bond scission in CH3CH2CH2C* yielding CH3CH2CHC* + H* on hexagonal MoSi2(10-11) terminated by Si atoms by harmonic transition-state theory on r²SCAN+rVV10//rev-vdW-DF2 (remark: the same calculation in rev-vdW-DF2 missed its lab check on barriers) -> 200 °C forward rate constant, log10(k/s⁻¹) 11.0, 300 °C forward rate constant, log10(k/s⁻¹) 11.3, 400 °C forward rate constant, log10(k/s⁻¹) 11.6, log10 of the reverse rate coefficient in s⁻¹ per surface site at 300 °C, for unit coverages of the reacting species 8.2